Computed values

| formula | system | method | remark | result |
|---|---|---|---|---|
| bare Ru(0001) | (cyclopentadienyl)tris(dimethylamido)hafnium adsorbed on a full inhibitor layer of (dimethylamino)dimethyl(octyl)silane (bound by SiMe2(nOct)(NMe2) → SiC12H28N* + ½ H2; 1.9 per nm²), less one molecule per cell,, 1.57 nm² cell | r2SCAN+rVV10 | not checked against measurements; a better pose may have been missed; the inhibitors move aside, over an unknown barrier; the reference layer relaxed to a lower form | molecular adsorption energy, E(surface + molecule) − E(surface) − E(molecule) -1.33 eV |
| H-passivated Si(100)-2×1 with each dimer atom bonded to one H | reaction Si-H* + Mo(NtBu)2(NMe2)2 → Si-Mo(NtBu)2(NMe2)* + HNMe2 (Mo(NtBu)2(NMe2)2 = bis(tert-butylimido)bis(dimethylamido)molybdenum), in-plane cell area 2.36 nm², pressure of the gas 10 Pa | transition-state theory on optB88-vdW//r2SCAN+rVV10 | r2SCAN+rVV10 missed its lab check on sticking probabilities; a higher saddle may lie on the way | Arrhenius E_a of the reaction from the adsorbed state at 250 °C 0.59 eV; log10(k/s⁻¹) from the adsorbed state at 250 °C 7.6; log10 of the reactive sticking probability at 250 °C -4.3 |
| H-terminated Si(100)-(2×1) (one H per dimer atom) vs. a-SiO₂ (4.1 OH/nm²) | initial uptake of tetraisopropoxohafnium with no inhibitor, at 10 Pa precursor | transition-state theory on r2SCAN+rVV10 (no better than guessing on published processes) | this method missed its lab check on sticking probabilities; first steps on ideal surfaces, not a film's selectivity; one patch of a glass that a learned potential made; the slab has a lower form; this approach missed its lab check on selectivity | common logarithm of the H-terminated Si to SiO₂ uptake-rate ratio at T = 350 °C -10.6 |
| TiN(111) with 1 ML of O in the next N positions and H on 1/3 of the O, holding the O-WCl₄* left by O-H* + WCl₅ → O-WCl₄* + HCl | reaction WCl4* + H2 → WHCl3* + HCl, A = 0.93 nm² per cell | rev-vdW-DF2//r2SCAN+rVV10 | not checked against measurements; a lower path may exist; the precursor's own reaction is doubtful | activation energy E_a referenced to the adsorbed state 1.02 eV; transition-state energy relative to the separated reactants 1.09 eV |
| amorphous HfO₂ surface bearing 6.7 OH groups per nm² | reaction O-H* + HfCl4 → O-HfCl3* + HCl at a full inhibitor layer of methanethiol (bound by MeSH + OH* → CH3S* + H2O; 3.3 per nm²), in-plane cell area 1.19 nm², pressure of the gas 10 Pa | transition-state theory on r2SCAN+rVV10 | not checked against measurements; one patch of a glass that a learned potential made; with estimated vibrations | common logarithm of the net per-site reaction rate in s⁻¹ at 150 °C, competition from other reactions ignored 4.2; common logarithm of the net per-site reaction rate in s⁻¹ at 250 °C, competition from other reactions ignored 4.1; common logarithm of the net per-site reaction rate in s⁻¹ at 350 °C, competition from other reactions ignored 4.1 |
| Co(0001) (clean surface) | bis(ethylcyclopentadienyl)ruthenium adsorbed on a full inhibitor layer of butylphosphonic acid (bound by BuPO3H2 → PC4H10O3* + ½ H2; 5.4 per nm²), less one molecule per cell,, in-plane cell area 1.47 nm², pressure of the gas 10 Pa | transition-state theory on optB88-vdW//r2SCAN+rVV10 | not checked against measurements; with estimated vibrations | log10(equilibrium coverage) of the molecularly adsorbed species at 250 °C, as a fraction of sites and with reactions neglected -5.8 |
| Cu(111) (clean surface) | reaction [C6H6N]* + NiCp2 → C5H5* + [C6H6N]Ni(C5H5) (NiCp2 = bis(cyclopentadienyl)nickel) at a full inhibitor layer of aniline (bound by aniline → C6H6N* + ½ H2; 5.4 per nm²), less one molecule per cell,, A = 1.48 nm² per cell | r2SCAN+rVV10 | not checked against measurements | reaction energy from the separated reactants to the separated products 1.16 eV |
| model Ru native oxide: disordered RuO₂ overlayer on Ru(0001), 3.8 OH per nm² | reaction O-H* + Ru(EtCp)2 → O-Ru(EtCp)* + EtCpH (Ru(EtCp)2 = bis(ethylcyclopentadienyl)ruthenium) at a full inhibitor layer of aniline (bound by aniline + OH* → C6H6N* + H2O; 3.8 per nm²), less one molecule per cell,, in-plane cell area 1.57 nm², pressure of the gas 10 Pa | transition-state theory on rev-vdW-DF2//r2SCAN+rVV10 | not checked against measurements; its electronic state is in doubt; one patch of a glass that a learned potential made; with estimated vibrations | log10(k/s⁻¹) from the adsorbed state at 250 °C -8.7 |